WC run on MoNi4 (I4/m), (110) surface, 8.1 Å film finished: density of states within about 0.2 eV of the Fermi energy = 1.315 states/eV per atom